Computed values

r2SCAN+rVV10 run on δ-Ni2Si(101) on top of monoclinic ZrSe3(001) finished: shortest film–substrate distance = 2.29 Å, interface dipole = 0.12 eV
r2SCAN+rVV10 with HSE06 band edges run on δ-NbN(100) contact on tetragonal AgAlSe2(101) (remark: this method failed a lab check: a barrier's change between two metals on one substrate) finished: n-SBH = 0.54 eV, p-SBH = 1.77 eV
r2SCAN+rVV10 with HSE06 band edges run on hexagonal FeSn(0001) contact on orthorhombic SrCaSn(100) (remark: this method failed a lab check: a barrier's change between two metals on one substrate) finished: n-SBH = 0.48 eV, p-SBH = 0.14 eV
a dielectric-dependent hybrid+SOC run on PbHf0.25Sn0.75O3/KNbO3 interface on PbHf0.25Sn0.75O3(001) finished: valence band step from KNbO3 to PbHf0.25Sn0.75O3 = 0.222 eV, calculated Eg(PbHf0.25Sn0.75O3) = 3.796 eV, calculated Eg(KNbO3) = 2.732 eV
r2SCAN with HSE06 band edges run on crystalline Ta/HfO2 interface, with 4.5 O/nm² at the interface (remark: a learned potential made the glass; doubtful) finished: p-SBH = 4.289 eV
r2SCAN+rVV10 run on R-3m CdCN2(11-20) on P-3m1 HfS2(0001) finished: ideal work of separation (W_sep) = 0.34 J m⁻², shortest film–substrate distance = 2.80 Å, interface dipole = -0.14 eV
r2SCAN+rVV10 run on fcc Pt(111) on top of hexagonal PbI2(0001) [4H polytype] finished: shortest film–substrate distance = 2.74 Å, interface dipole = 1.19 eV
r2SCAN+rVV10 run on pyrochlore Bi2Ir2O7(100) on top of tetragonal CaHCl(001) finished: shortest film–substrate distance = 3.25 Å, interface dipole = -0.21 eV
r2SCAN+rVV10 run on cubic ZrRh3(110) on top of orthorhombic Sc2Se3(001) finished: shortest film–substrate distance = 2.59 Å, interface dipole = -0.07 eV
r²SCAN run on crystalline Ir3Au/Al2O3 interface (remark: a learned potential made the glass) finished: electrode work function (WF) after interface cleavage = 5.484 eV, unrelaxed W_sep = 0.996 J m⁻²
r²SCAN run on AlGaN2(10-10) with an Au2Bi overlayer finished: interfacial energy per unit area (γ_int) = 1.57 J m⁻²
a dielectric-dependent hybrid+SOC run on β-Al0.75In0.25GaO3/β-(Al0.625Ga0.375)2O3 interface on β-Ga2O3(010) (remark: this method failed a lab check: barrier for holes) finished: valence band step from β-(Al0.625Ga0.375)2O3 to β-Al0.75In0.25GaO3 = 0.054 eV
r2SCAN+rVV10 with HSE06 band edges run on orthorhombic ScAlN2(100) [wurtzite (11-20)]/α-BiNbO4(010) finished: valence band step from BiNbO4 to ScAlN2 = 1.97 eV, conduction band step from BiNbO4 to ScAlN2 = 2.04 eV
r2SCAN+rVV10 run on cubic SrF2(111) on top of hexagonal WN(10-10) (remark: this method missed its lab check) finished: out-of-plane electronic dielectric constant of the film = 2.18
r2SCAN with HSE06 band edges run on crystalline ScWC2/ZrO2 interface, with 2 O/nm² at the interface (remark: a learned potential made the glass; doubtful) finished: p-SBH = 4.118 eV
r2SCAN+rVV10 run on V(110)/VSi-terminated V3Si(001) (A15 type) interface finished: separation work = 5.04 J m⁻², metal–substrate work of adhesion Wa (not exceeding 2σ_metal) = 5.04 J m⁻², Young's contact angle = 44 degrees, interfacial distance = 2.03 Å
r2SCAN+rVV10 run on rhombohedral LaAlO3(10-14) (distorted by relaxation) on top of bcc W(110) (remark: this method missed its lab check) finished: cross-plane DC dielectric constant of the film = 25.5
r2SCAN+rVV10 run on fcc Au(100) on top of rutile CoF2(110) (remark: this method failed a lab check: work of separation) finished: ideal work of separation (W_sep) = 0.66 J m⁻²
r2SCAN+rVV10 run on hexagonal GaN(11-20) on top of hexagonal InN(10-10) finished: ideal work of separation (W_sep) = 1.83 J m⁻², shortest film–substrate distance = 1.55 Å, interface dipole = 0.10 eV
r2SCAN with HSE06 band edges run on V3Ta on amorphous ZrO2 (remark: a learned potential made the glass; doubtful) finished: p-SBH = 3.966 eV
r2SCAN+rVV10 run on P63/mmc Cr2AlC(0001) on R-3 BaSnF6(11-20) finished: shortest film–substrate distance = 1.71 Å, interface dipole = -0.46 eV
HSE06+SOC run on CdSSe (Se content 75%)/HgCdSe (Hg content 31.25%) interface on ZnTe(001) finished: conduction band step from CdS0.25Se0.75 to Hg0.3125Cd0.6875Se = -0.423 eV, valence band step from Hg0.3125Cd0.6875Se to CdS0.25Se0.75 = -0.277 eV, calculated Eg(CdS0.25Se0.75) = 1.497 eV, calculated Eg(Hg0.3125Cd0.6875Se) = 0.797 eV
r2SCAN+rVV10 run on Bi(0001) on LiNbO3(11−20) (lithium niobate structure) (remark: this method failed a lab check: a work of adhesion's change between two substrates) finished: separation work = 0.33 J m⁻², metal–substrate work of adhesion Wa (not exceeding 2σ_metal) = 0.33 J m⁻², Young's contact angle = 87 degrees
r2SCAN+rVV10 run on Sn(100) on GaN(10−10) (wurtzite structure) finished: interfacial distance = 2.30 Å